{"compound": "Mn6Ge2CN", "space_group": "P-4m2", "method": "r2SCAN meta-GGA", "average QTAIM charge of Mn [e]": 0.85, "average QTAIM charge of Ge [e]": -0.88, "average QTAIM charge of C [e]": -1.68, "average QTAIM charge of N [e]": -1.67}
{"compound": "FeNi4Pt4", "space_group": "I4/mmm, no. 139", "method": "r2SCAN meta-GGA", "ΔHf [eV atom⁻¹]": -0.1}